Simulation summary

[PET-OMat-S (machine-learned potential)] TaMoSe4 (P-6m2), neutral Mo-on-Ta antisite, under -0.75% of biaxial strain in the (0001) plane, 24-atom cell, from the pure elements (remark: doubtful: it includes the strain energy of another functional's geometry): formation energy = 0.3 eV
[LDA] In2GaAlP4 (I-4), neutral In vacancy (site 1 of 2), 32-atom cell, from the pure elements (remark: doubtful: it includes the strain energy of another functional's geometry): formation energy = 4.3 eV
[PET-MAD-S 1.6 (machine-learned potential)] NbTa5C3N3 (Imm2, no. 44), neutral v_{N} (next to 5 Ta), 36-atom supercell, elemental reference states: formation energy = 2.9 eV
[PBEsol] AlInSb2 (P3m1, no. 156), neutral In_{i}, 36-atom supercell, elemental reference states (remark: doubtful): formation energy = 1.2 eV
[r2SCAN+SOC] MoW2Ge2Si4 (Cm, no. 8), neutral Si_{W} (next to 10 Si), 27-atom supercell, elemental reference states (remark: doubtful: it includes the strain energy of another functional's geometry): formation energy = 5.4 eV
[PBE] bismuth(III) telluride (R-3m, no. 166), neutral v_{Bi}, +1% biaxial (0001) strain, 35-atom supercell, Bi-rich conditions (remark: doubtful: it includes the strain energy of another functional's geometry): formation energy = 1.9 eV
[r²SCAN] GeSb2SeTe3 (R3m, no. 160), neutral Li_{i}, 28-atom supercell, elemental reference states (remark: doubtful: it includes the strain energy of another functional's geometry): formation energy = -0.8 eV
[SevenNet-l3i5 (machine-learned potential)] Ga4PSb3 (Amm2), neutral H interstitial, 32-atom cell, from the pure elements: formation energy = 0.5 eV
[MACE-MPA-0+D3(BJ) (machine-learned potential)] tetragonal zirconium oxysulfide (P4/nmm, no. 129), neutral v_{O}, 24-atom supercell, elemental reference states: formation energy = 5.2 eV
[PET-MAD-S 1.6 (machine-learned potential)] Janus PtSSe (P3m1), neutral S-on-Se antisite, 27-atom cell, from the pure elements (remark: doubtful: it includes the strain energy of another functional's geometry): formation energy = -0.1 eV
[PET-OMat-S (machine-learned potential)] WNbSe4 (P-6m2, no. 187), neutral v_{Nb}, 24-atom supercell, elemental reference states (remark: doubtful: it includes the strain energy of another functional's geometry): formation energy = 4.1 eV
[PBE+D2] ScB7N8 (Cm, no. 8), neutral v_{N} (site 7 of 8), 48-atom supercell, elemental reference states (remark: doubtful: it includes the strain energy of another functional's geometry): formation energy = 8.1 eV